{"formula": "single In adatom on free-standing monolayer h-BN with one B monovacancy under 4% biaxial tensile strain", "case": "initial adsorption site, periodic layer of 71 atoms per supercell", "xc": "HSE06+rVV10 on r2SCAN+rVV10 geometries", "ε_HOMO relative to E_vac on the atom's side [eV]": -6.36, "LUMO level, with the atom-side vacuum level as zero [eV]": -2.97}
{"formula": "single Zr adatom on a free-standing pristine GaSe monolayer", "case": "initial adsorption site, periodic layer of 64 atoms per supercell", "xc": "r2SCAN+rVV10", "ε_HOMO relative to E_vac on the atom's side [eV]": -5.78, "LUMO level, with the atom-side vacuum level as zero [eV]": -4.19}
{"formula": "one Nb atom on free-standing monolayer 1H-MoS2 with Nb in place of one Mo", "case": "where it lands, in a periodic sheet of 81 atoms", "xc": "r2SCAN+rVV10", "ε_HOMO relative to E_vac on the atom's side [eV]": -4.35, "LUMO level, with the atom-side vacuum level as zero [eV]": -4.05}
{"formula": "Cd adatom on free-standing 1H-WSe2 monolayer with a WSe_3 vacancy cut from the upper face, one W removed with three of its Se neighbours", "case": "adsorbed from above, 77-atom sheet supercell", "xc": "HSE06+rVV10 on r2SCAN+rVV10 geometries", "ε_HOMO relative to E_vac on the atom's side [eV]": -5.40, "LUMO level, with the atom-side vacuum level as zero [eV]": -4.42}
{"formula": "Mg adatom on free-standing 1L 1H-MoTe2 with one V_Mo point defect", "case": "initial adsorption site, periodic layer of 62 atoms per supercell", "xc": "HSE06+rVV10 on r2SCAN+rVV10 geometries", "remark": "the spin state depends on the k-mesh", "ε_HOMO relative to E_vac on the atom's side [eV]": -5.22, "LUMO level, with the atom-side vacuum level as zero [eV]": -4.90}
{"formula": "Pb single atom on a free-standing 1H-WSe2 monolayer with a single O-for-Se substitution in the top Se layer", "case": "adsorbed from above, 81-atom sheet supercell", "xc": "HSE06+rVV10 on r2SCAN+rVV10 geometries", "ε_HOMO relative to E_vac on the atom's side [eV]": -4.15, "LUMO level, with the atom-side vacuum level as zero [eV]": -3.48}
{"formula": "single Cs adatom on a free-standing pristine GaSe monolayer", "case": "initial adsorption site, periodic layer of 64 atoms per supercell", "xc": "r2SCAN+rVV10", "remark": "the spin state depends on the k-mesh", "ε_HOMO relative to E_vac on the atom's side [eV]": -2.20, "LUMO level, with the atom-side vacuum level as zero [eV]": -2.13}
{"formula": "Sc adatom on free-standing 1L 1H-MoTe2 with one V_Mo point defect", "case": "initial adsorption site, periodic layer of 62 atoms per supercell", "xc": "r2SCAN+rVV10", "ε_HOMO relative to E_vac on the atom's side [eV]": -4.32, "LUMO level, with the atom-side vacuum level as zero [eV]": -3.88}
{"formula": "Hf single atom on a free-standing 1H-MoTe2 monolayer with a single O-for-Te substitution in the top Te layer", "case": "adsorbed from above, 63-atom sheet supercell", "xc": "r2SCAN+rVV10", "ε_HOMO relative to E_vac on the atom's side [eV]": -4.92, "LUMO level, with the atom-side vacuum level as zero [eV]": -4.01}
{"formula": "single Sr atom on freestanding 1T-ZrS2 monolayer with two S vacancies at nearest sites on opposite faces", "case": "initial adsorption site, periodic layer of 46 atoms per supercell", "xc": "r2SCAN+rVV10", "remark": "the spin state depends on the k-mesh", "ε_HOMO relative to E_vac on the atom's side [eV]": -4.14, "LUMO level, with the atom-side vacuum level as zero [eV]": -3.93}
{"formula": "one Pt atom on free-standing pristine monolayer 1H-WSe2, at 2% biaxial tension", "case": "where it lands, in a periodic sheet of 81 atoms", "xc": "HSE06+rVV10 on r2SCAN+rVV10 geometries", "ε_HOMO relative to E_vac on the atom's side [eV]": -5.57, "LUMO level, with the atom-side vacuum level as zero [eV]": -3.79}
{"formula": "Y single atom on a free-standing 1H-MoSe2 monolayer with a single O-for-Se substitution in the top Se layer", "case": "adsorbed from above, 81-atom sheet supercell", "xc": "HSE06+rVV10 on r2SCAN+rVV10 geometries", "ε_HOMO relative to E_vac on the atom's side [eV]": -4.18, "LUMO level, with the atom-side vacuum level as zero [eV]": -3.54}
{"formula": "one Pb atom on free-standing monolayer 1H-MoSe2 with a vacancy of one Mo and three of its Se neighbours (cut from the upper face)", "case": "where it lands from above, in a periodic sheet of 77 atoms", "xc": "HSE06+rVV10 on r2SCAN+rVV10 geometries", "ε_HOMO relative to E_vac on the atom's side [eV]": -5.26, "LUMO level, with the atom-side vacuum level as zero [eV]": -4.47}
{"formula": "single Pb atom on freestanding GaSe monolayer with one Se vacancy in the top Se layer", "case": "adsorbed from above, 63-atom sheet supercell", "xc": "HSE06+rVV10 on r2SCAN+rVV10 geometries", "ε_HOMO relative to E_vac on the atom's side [eV]": -5.49, "LUMO level, with the atom-side vacuum level as zero [eV]": -4.40}